Simulation summary

crystal, space group, functional, lowest q = 0 optical phonon frequency ν_opt (minus sign if imaginary) [cm⁻¹]
PdNi2Sn4, C2/m, GGA-PBEsol, 90.36